Calculated properties

When the Σ19 (331)[1-10] symmetric tilt grain boundary in rock-salt HfN is calculated with r²SCAN + Landauer transport (remark: this method missed its lab check on pure metals' clean boundaries; may not be converged), the areal resistance is 1.24 fΩ m², the mean reflection coefficient for electrons is 59.0 % and the areal Landauer conductance is 0.4754 ×10¹⁵ S/m². We ran r²SCAN+rVV10 on an N atom (bonded to 2 C and Si, and to In of the surface) of intact adsorbed SiH3(NiPr2) on pristine am-InGaZnO₄ surface (θ = 0.86 nm⁻²) (remark: one small patch, and a learned potential made the glass; partly dissociated, with a bond stretched by over 18%; at best metastable, as a reacted form is lower; a bond of the surface opens) and found that its shortest N–C bond is 1.50 angstrom, its longest N–C bond length is 1.51 angstrom, its r(N-Si) is 1.95 angstrom, its N–In bond length to the surface is 2.21 angstrom and its vertical distance above the highest heavy atom of the adsorbate-free surface is 1.3 angstrom. We ran BEEF-vdW on rev-vdW-DF2 geometries on an ordered monolayer of the carboxylic acid C13H26O2 (R-COOH → RCOO* + H*, R = dodecyl, H* on a surface anion) on bare monoclinic WO₃(001) substrate (Γ = 3.69 molecules nm⁻², 2/cell) (remark: not checked against measurements; protons moved, so the layer isn't quite the equation's product) and found that its reaction energy per molecule relative to the uncoated surface and gas-phase molecules (negative = favorable) is -1.65 eV. When atomic oxygen adsorbed on suspended monolayer 2H-MoS₂ subjected to 4% equibiaxial tension is calculated with HSE06 hybrid DFT, the most stable charge state for EF at midgap is 0.00 e and the only stable charge state is 0.00 e. When the reaction CH3CCHCCH* + O* → CH2CCHCCH* + OH* on Mo(321) is calculated with harmonic transition-state theory on r²SCAN+rVV10//rev-vdW-DF2 (remark: the same calculation in rev-vdW-DF2 missed its lab check on barriers), the log10 of the forward rate constant in site⁻¹ s⁻¹ at 200 °C and unit coverages is -4.0, the log10 of the forward rate constant in site⁻¹ s⁻¹ at 300 °C and unit coverages is -1.1, the log10 of the forward rate constant in site⁻¹ s⁻¹ at 400 °C and unit coverages is 0.9 and the log10(k_rev/s⁻¹) at 300 °C, per site at unit coverages is 3.8. We ran r2SCAN meta-GGA on an O atom (bonded to 4 Zn; 3.52 Å from the defect) at interstitial H (charge -1; as a hydroxyl; nearest metals Zn at 2.2 Å, Zn at 2.4 Å, Zn at 2.4 Å, Zn at 2.4 Å and Zn at 2.4 Å) in amorphous In-Zn oxide (In:Zn = 1:3) (remark: such values missed their lab check; a learned potential made the glass; it may ionize in a larger cell; metals trap two of the electrons, and in HSE06 such forms are almost never as stable as charge +1) and found that its NQCC C_Q for ¹⁷O is 1.77 MHz and its quadrupolar asymmetry parameter ηQ is 0.51. When H₂S adsorbed on fluorinated rutile SnO₂(110) with 4.7 terminal and 4.7 bridging F per nm² (associative (non-dissociative) adsorption at 0.78 nm⁻²) is calculated with r²SCAN+rVV10, the surface distortion energy is 0.04 eV, the E_def(adsorbate) is 0.00 eV, the ΔE_int of the deformed adsorbate and slab is -0.54 eV, the Ec^nl contribution to E_ads is -0.15 eV, the adsorption-induced change in zero-point energy is 0.05 eV and the highest adsorbate harmonic frequency is 2661 cm^-1. We ran binary-encounter-Bethe (BEB) theory on Hartree-Fock orbitals with an ωB97M-V threshold on gaseous Co(SiCl3)(CO)2 (name: dicarbonyl(trichlorosilyl)cobalt) (remark: not checked against measurements; its ionization threshold is unsure; Hartree-Fock's electronic state may differ from DFT's; a ground state's spin is unsure) and found that its total ionization cross section at an incident electron energy of 70 eV is 18.5 Å², its total ionization cross section at an incident electron energy of 100 eV is 18.6 Å², its total ionization cross section at an incident electron energy of 200 eV is 15.6 Å², its total ionization cross section at an incident electron energy of 500 eV is 9.64 Å² and its total ionization cross section at an incident electron energy of 1000 eV is 5.99 Å². When one Hf atom on free-standing pristine monolayer 1H-MoSe2 is calculated with r²SCAN+rVV10 (remark: not checked against measurements; the top is a crossing of two electronic states; a lower path may be missing; the highest hop lies on one face, not in the crossing; assumes that the spin changes freely; a lower state that displaces an atom of the sheet isn't counted), the permeation barrier across the sheet, referenced to the lowest-energy site is 1.67 eV. When an ordered alloy with B on 1 of 8 Al sites in aluminium nitride (P6₃mc, no. 186) (hexagonal wurtzite, P3m1-symmetric Al₇BN₈ cell with no net charge, shear deformation in the (101̄0)[1̄21̄0] system, otherwise stress-free) is calculated with r2SCAN meta-GGA, the normal strain εn across the shear plane at γ = 12.6% is 1.3 %. We ran optB88-vdW//rev-vdW-DF2 on the reaction Ti(CH3CH(CH3)O)2* + H* → Ti(CH3CH(CH3)O)* + CH3CH(CH3)OH* on Al-terminated γ-TiAl(110) (remark: the same calculation in rev-vdW-DF2 missed its lab check; the saddle is only one stage's, and another may be higher; DFT didn't follow the whole path) and found that its energy barrier measured from the isolated adsorbed reactants is 2.42 eV. When one Cu adatom on 0.25 ML N/Rh(111) is calculated with DFT (PBEsol) (remark: the added element's arrangement is assumed), the minimum adatom–N distance in the ground-state adsorption geometry is 1.89 angstrom, the height h at the preferred adsorption site, above the top atom of the clean surface is 0.88 angstrom, the Bader charge at the most stable site is 0.46 e and the magnitude of the adatom's Hirshfeld magnetic moment (spin only) at the lowest-energy site is 0.00 Bohr magnetons. When the gas-phase dissociation P(NH2)3 → P(NH2)2 + NH2 is calculated with ωB97M-V//ωB97X-D3(BJ) (remark: not checked against measurements), the energy required to break the bond at T = 0 K is 3.54 eV. We ran HSE06 hybrid DFT on O replacing P in gallium monophosphide (0 charge state, S = 1/2, near-C3v symmetry) and found that its net unpaired spin on all gallium atoms combined is 0.61 electrons, its net unpaired spin on all oxygen atoms combined is 0.10 electrons and its net unpaired spin on all phosphorus atoms combined is 0.29 electrons. When the reaction Ru(chd)(CO)3 → C9H7O3Ru* + H* (by C-H scission; Ru(chd)(CO)3 = tricarbonyl(1,3-cyclohexadiene)ruthenium) at a full inhibitor layer of 3-hexyne (bound by hexyne → C6H9* + ½ H2; 3.2 per nm²), less one molecule per cell, on bare Ru(0001) (1.57 nm² cell) is calculated with rev-vdW-DF2//r²SCAN+rVV10 (remark: not checked against measurements; a product has no bond to the surface, and might desorb), the reaction energy with the products still adsorbed, referenced to the separated reactants is 0.64 eV. When a free-standing (100) film of 8 cation layers cut from anatase (I41/amd) TiO2 (2×1 cell, with 10 H2O taken up on each face per 72 Å² cell) is calculated with PBEsol on r²SCAN+rVV10 geometries (remark: the same calculation in r2SCAN+rVV10 missed its lab check), the specific surface energy (mean of both faces, relative to the crystal and free H2O at 0 K) is -1.07 J/m^2 and the energy of adsorption on the initially bare film, per H₂O (negative when energetically favoured) is -0.790 eV. We ran HSE06 ΔSCF on r²SCAN+rVV10 geometries on a surface Si atom (bonded to O and 2 Ge, and to O of the adsorbate; 1.1 Å below the adsorbate-free surface's top heavy atom) beside reacted MoO2Cl2 (split into Cl2MoO (on Ge and H) and O (on Ge and Si)) on Si₀.₅Ge₀.₅(100) surface with OH bound to the Si atom and H to the Ge atom of each dimer, on alternating sides of the row (θ = 0.82 nm⁻²) (remark: its lab check passed, but had no case like this; one random arrangement of the alloy; other products may be lower) and found that its Si 2p3/2 XPS binding energy referred to the vacuum level of the surface before adsorption and calibrated to a single measured peak is 105.26 eV and its XPS chemical shift of Si 2p3/2 from the substrate component is 1.53 eV. We ran transition-state theory on r²SCAN+rVV10 on one CO2 molecule in methylated silica glass (SiCOH) with three Si atoms per methyl group (simulation cell Si₃₀C₁₀O₅₅H₃₀) (passing through one cell's bottleneck ring (11 Si, 11 O), centered 2.1 Å from the nearest glass atom before insertion, nearest contact O···H = 2.34 Å) (remark: not checked against measurements; the glass is a bond-switching model; uncertain by an order of magnitude or more; a real film may be far more permeable) and found that its log10 permeability coefficient (mol m⁻¹ s⁻¹ Pa⁻¹) for that cell at 200 °C, dilute gas is -19.0 and its log10 permeability coefficient (mol m⁻¹ s⁻¹ Pa⁻¹) for that cell at 400 °C, dilute gas is -17.7. We ran r²SCAN on r²SCAN+rVV10 geometries on a surface N atom (bonded to 3 Ti, and to Hf of the adsorbate; level with the adsorbate-free surface's top heavy atom) beside the adsorbed product of the step N-H* + Hf(NMe2)4 → N-Hf(NMe2)3* + HNMe2 on NH-terminated TiN(111) (1 ML of NH on the sites of the next N layer) (θ = 1.08 nm⁻²) (remark: an idealized termination; the product may have lower forms) and found that its N Bader charge (ground state) is -1.56 e and its Bader charge of N with the core hole (hole charge included) is -1.35 e. We ran scalar-relativistic LDA on a free pair of neutral titanium and krypton atoms (different orbitals for different spins, lowest state found) (remark: unlike r2SCAN's) and found that its excess of α over β electrons at an interatomic distance of 2 Å is 2. When decomposition of adsorbed Ni(CO)₄ to adsorbed Ni(CO)₃ and adsorbed CO on Ni/Si-terminated NiSi(111) is calculated with RPBE//rev-vdW-DF2 (remark: the reactant is unbound in this method, so this means little), the activation energy (Ea) relative to the adsorbed reactant state is 0.20 eV. When tetragonal Sc₂Rh₅GaB₂ (scandium rhodium gallium boride) (P4/mbm, no. 127) (r2SCAN lattice parameters and atomic positions) is calculated with PBEsol + Boltzmann transport with a constant mean free path (remark: the same calculation in r2SCAN missed its lab check; so anisotropic that a polycrystal's value can lie far from the mean), the weak-field ordinary Hall coefficient at 295 K with the magnetic field along the a axis is 13.3 ×10⁻¹⁰ m³/C, the ordinary weak-field Hall coefficient at 295 K with the field along the c axis (negative for electron-like carriers) is 12.5 ×10⁻¹⁰ m³/C and the orientation-averaged normal Hall coefficient at 295 K (low field, negative for n-type conduction) is 13.1 ×10⁻¹⁰ m³/C. When PdO2 (P42/mnm) is calculated with RPBE//rev-vdW-DF2 (remark: not checked against measurements; counts from a falsely ferromagnetic state of an element; has imaginary modes; open d shells are described poorly without a U), the formation energy is -0.11 eV atom⁻¹. When F on O's site (2.1 Å into the monoclinic HfO2(010) from the electrode's outer plane; nearest its centre are F at 0.0 Å, Hf at 2.1 Å and Ti at 2.2 Å) in a stack of monoclinic HfO2(010) between TiN(001) electrodes is calculated with PBEsol on r²SCAN geometries (remark: atoms' shifts narrowly missed their lab check; one small model of the interface; the stack has a lower, rebuilt form; includes a wider rearrangement of the stack; atoms move off their sites), the defect-induced initial-state O 1s core-level shift for one atom 2.8 Å from the defect center is 0.00 eV, the initial-state N 1s core-level shift (CLS) in binding energy due to the defect for a single atom at 2.9 Å from its centre (lower in value of 2 inequivalent sites there) is -0.23 eV, the defect-induced ΔEB(N 1s) (initial state, one atom 2.9 Å from the defect center, higher of 2 distinct values there) is -0.04 eV, the initial-state O 1s core-level shift (CLS) in binding energy due to the defect for a single atom at 3.0 Å from its centre (lower in value of 2 inequivalent sites there) is -0.48 eV, the defect-induced ΔEB(O 1s) (initial state, one atom 3.0 Å from the defect center, higher of 2 distinct values there) is 0.64 eV and the defect-induced initial-state N 1s core-level shift for one atom 3.0 Å from the defect center is 0.05 eV. We ran ωB97M-V//ωB97X-D3(BJ) on gaseous WClBr2⁻ (anion of: dibromochlorotungsten) and found that its ground state multiplicity M is 5. When the etch step *Zr + *OH + HCl(g) + H2O(g) → *Zr-Cl + H2O(g) + H2O(g) (HCl turning OH into H2O, with H2O as the proton's relay) on hydroxylated monoclinic ZrO2(-111), with 4.5 bridging OH per nm² (1.33 nm² cell) is calculated with HSE06-D3(BJ)//r²SCAN+rVV10 (remark: not checked against measurements; a better way to the gas may need less; no saddle was found), the maximum energy climb along the path through desorption, from any state to a later one is 2.24 eV. We ran LAK on orthorhombic TaRhSi (tantalum rhodium silicide) (Pnma, no. 62) (geometry optimized at the r²SCAN level, axis convention b < a < c) and found that its Sharvin conductance per unit area through the (111) plane is 0.147 ×10¹⁵ S/m². We ran LAK on r²SCAN geometries on an O atom (bonded to 2 In and 1 Ga; 2.69 Å from the defect) at an O vacancy (charge 0; the missing O was bonded to 1 Ga and 2 Zn; nearest metals Ga at 1.6 Å, Zn at 1.7 Å, Zn at 1.8 Å, In at 3.0 Å and Ga at 3.4 Å) in amorphous In-Ga-Zn oxide (In:Ga:Zn = 5:1:3) (remark: such values missed their lab check; a learned potential made the glass) and found that its NQCC C_Q for ¹⁷O is 4.34 MHz. We ran transition-state theory on ωB97M-V//r²SCAN+rVV10 on the reaction SiHCl(g) + H* → SiH2Cl* (insertion in a surface bond) at a surface C atom on H-covered (0001̄) surface of 4H-SiC (slab model with a 0.98 nm² lateral cell) (remark: not checked against measurements) and found that its log10 of the reaction rate per free site in s⁻¹ from the gas at 1 Torr and 1100 °C is -1.3, its log10 of the reaction rate per free site in s⁻¹ from the gas at 1 Torr and 1350 °C is -0.7 and its log10 of the reaction rate per free site in s⁻¹ from the gas at 1 Torr and 1600 °C is -0.2. When the reaction NMe2* → NMe* + CH3* (ligand's decomposition on a metal; following HNMe2 → NMe2* + H) on bare Ir(111) (1.02 nm² cell) is calculated with RPBE//r²SCAN+rVV10, the activation barrier is 1.59 eV and the reverse barrier is 1.93 eV. We ran r²SCAN molecular dynamics on one impact of a neutral 25 eV Ar atom on bare Si(100)-p(2×2) surface with asymmetric dimers (incident along the normal, aimed at a point 0.1 Å from the middle of the widest gap between the top atoms, on a line that passes 2.00 Å from Si 1.4 Å below the top and 0.10 Å from Si 2.7 Å below the top, slab at 0 K, depths below the host's highest atom, negative above it) (remark: one trajectory, not a mean) and found that its projectile–nearest-atom separation at 1.2 fs is 3.79 angstrom, its projectile–nearest-atom separation at 7.1 fs is 3.46 angstrom, its projectile–nearest-atom separation at 13 fs is 3.06 angstrom, its projectile–nearest-atom separation at 19 fs is 2.61 angstrom, its projectile–nearest-atom separation at 25.3 fs is 2.27 angstrom and its projectile–nearest-atom separation at 32.4 fs is 1.72 angstrom. We ran PBEsol on rescaled r²SCAN geometries on cleavage through a sheet of Ga on Cu sites in the (111) plane of cubic copper (Fm3̄m, no. 225) (1 Ga per 4 primitive in-plane unit cells (planar density 4.52 × 10¹⁴ cm⁻²), electrically neutral cell, fracture plane between layers initially 2.06 Å apart) (remark: not checked against measurements) and found that its relaxed work of separation W_sep (both surfaces combined) is 2.90 J/m^2.